DFT results

| Formula | Symmetry | System | Theory | Remark | Result |
|---|---|---|---|---|---|
| ordered HfS0.5SeTe0.5 | - | sheet, on the lattice of Pt2SSe2Te | PBE+D3(BJ) | doubtful | E_vac − E_F 4.84 eV |
| wurtzite MgS | - | started as wurtzite | DFT (PBEsol) | - | isotropic aggregate V_S 2.927 km s⁻¹; elastic-constant Debye temperature T_D 347.5 K |
| orthorhombic Fe4Co5Pt | Cmmm, orthorhombic | +0.5% uniaxial strain along [001] | DFT-LDA | - | net magnetization 1.92 μ_B/atom |
| alpha-cristobalite SiO2 | - | +3% biaxial strain in the (110) plane, other dimensions held | Tersoff (force field) | - | E_strain 8.872 meV atom⁻¹; ⟨σ_∥⟩ (tension positive) 3.105 GPa |
| HfWO5 | I4mm | - | DFT (PBE) | - | volume per atom 19.7 Å^3/atom |
| Sr2ZnWO6 | P21/c | +0.75% uniaxial strain along [010] | HSE06@PBE | - | theoretical min. direct gap 5.147 eV |
| trigonal ordered CuIn0.5Ga0.5O2 | P-3m1, trigonal | +1% uniaxial strain along [0001] | MACE-MPA-0 (machine-learned potential) | - | volume per atom 13.0 Å^3/atom |
| B2 LaAg | - | - | PW91 | - | electronic DOS in a window of about ±0.2 eV centered on the Fermi energy 1.073 states/eV per atom; average Fermi velocity 4.483 10⁵ m/s |
| monoclinic PtGeNi2Si4 | P2/m, monoclinic | - | DFT (PBE) | - | volume per atom 14.8 Å^3/atom |
| monoclinic Lu4AlNbO10 | Cc, monoclinic | -1.2% biaxial strain in the (100) plane | DFT (PBE) | - | a-axis length 14.96 Å; lattice parameter b 6.771 Å; cell parameter along the c axis 10.51 Å; crystal density 7.134 g/cc; average nearest-neighbor distance 1.937 Å; shortest Nb–neighbor distance in the first coordination shell 1.832 Å |
| orthorhombic InAl2N3 | Cmc21, orthorhombic | -2% biaxial strain in the (001) plane | GLLB-SC | - | harmonic average of the effective mass of holes over crystal directions 0.797 m_e |
| trigonal HfZrVN3 | P-3m1, trigonal | P-3m1 order with 33% unlike pairs | PET-MAD-S 1.6 (machine-learned potential) | - | G_H 137.2 GPa; VRH Young's modulus 344.5 GPa; highest zone-center phonon frequency of the computed cell 594.9 cm⁻¹; E − E(P3m1 ordering) 0.714 meV atom⁻¹; VRH Poisson's ratio 0.255; isotropic aggregate V_P 6.715 km s⁻¹ |